Computed values

NbPdTe2 in P21/c, sheet, 2 layers by r2SCAN+D3(BJ) → calculated bandgap 0.00 eV
MgLa2CoC in P4/mmm by r2SCAN → a 5.480 Å, length of lattice vector c 3.652 Å
tetragonal B1 Ga2 La1 Ru2 in P4/mmm, No. 123, Sn at the Ga position (SnGa), 1-in-8 replacement by PBEsol → average DOS within approximately ±0.4 eV of the Fermi level 0.355 states/eV per atom
hexagonal As1 Rh6 Sb3 Sr1 in P-6m2, No. 187, Pt at the Rh position (PtRh) (11-fold site), 1-in-18 replacement by HISS → average DOS within approximately ±0.4 eV of the Fermi level 0.328 states/eV per atom